Crystal	Space group	Method	Result
rhombohedral NiVO2	R-3m, No. 166	HSE	Young's modulus calculated with HSE06 269 GPa; G_HSE06 105 GPa; bulk modulus of elasticity 200 GPa
trigonal BiPaNpO6	P3m1, No. 156	HSE	Young's modulus calculated with HSE06 195 GPa; G_HSE06 74 GPa; K_HSE06 190 GPa; characteristic acoustic impedance 55.0 MRayl
NaMn3AlO8	P-1	HSE	Young's modulus calculated with HSE06 172 GPa; G_HSE06 66 GPa; K_HSE06 141 GPa; specific Young's modulus 39.9 GPa cm³/g
cubic ZnV3O4	Pm-3m, No. 221	HSE	Young's modulus calculated with HSE06 228 GPa; G_HSE06 88 GPa; bulk modulus of elasticity 186 GPa
ZnNi3O4	Pm-3m	HSE	Young's modulus calculated with HSE06 260 GPa; G_HSE06 101 GPa; bulk modulus of elasticity 206 GPa
rhombohedral Al4TiO8	R-3m, No. 166	HSE	Young's modulus calculated with HSE06 308 GPa; G_HSE06 127 GPa; K_HSE06 180 GPa; specific Young's modulus 81.4 GPa cm³/g
orthorhombic Ni5ZrO4(BO3)2	Pmc2_1, No. 26	HSE	Young's modulus calculated with HSE06 185 GPa; shear modulus 70.3 GPa; K_HSE06 165 GPa
tetragonal BiPaO4	I4_1/amd, No. 141	HSE	Young's modulus calculated with HSE06 169 GPa; G_HSE06 62 GPa; K_HSE06 203 GPa; characteristic acoustic impedance 54.4 MRayl